Calculated properties

* Ti3V2CrC6 in C2/m, Sc substituting for Ti (site 1 of 2), 1 in 6: DFT (r2SCAN) density of states within about 0.4 eV of the Fermi energy 0.327 states/eV per atom, electron spin polarization in an energy window around EF 17.69 %, net spin magnetic moment per cell 4.044 μ_B, highest spin magnetic moment among all atomic sites 1.936 μ_B
* Ra2GeO4 in #139, (001) slab, t_film = 13.3 Å: DFT (r2SCAN) EA 0.59 eV